{"compound": "Hf2ZrTiO8", "space_group": "Pm", "system": "-0.8% biaxial strain in the (001) plane", "method": "GGA-PBEsol", "remark": "doubtful", "electron band mass [m_e]": 3.14}
{"compound": "monoclinic MnMgCl2Br2", "space_group": "C2/m, #12", "method": "rVV10", "remark": "doubtful", "electron band mass [m_e]": 1.66}
{"compound": "LiLaV2O7", "space_group": "I-4m2", "system": "+2% uniaxial strain along [110]", "method": "r2SCAN meta-GGA", "electron band mass [m_e]": 0.50}
{"compound": "rhombohedral YAl3O6", "space_group": "R3, #146", "method": "mBJ", "electron band mass [m_e]": 0.59}